Simulation summary

r2SCAN meta-GGA predicts that BaMg2Au2Ga2 (R-3m, no. 166) has a Ga 4p electron count per atom (filled states) of 3.0 and an occupied Ga 4p band center relative to the Fermi level of -2.36 eV.

r2SCAN meta-GGA predicts that ScInS2 (R3m, no. 160) has a calculated rate of change of the minimum vertical gap with the natural logarithm of volume of 3.42 eV and an incompressibility K of 44.4 GPa.

r²SCAN+rVV10 gives Ca2AgSbSe4 (P2/m, no. 10) a formation enthalpy of -1.2 eV/atom.

r2SCAN meta-GGA gives NiTiSnS3 (P2_1/m, no. 11) a dNN(Ni–S) of 2.20 angstrom, a dNN(Ti–S) of 2.38 angstrom and a dNN(Ni–Sn) of 2.78 angstrom.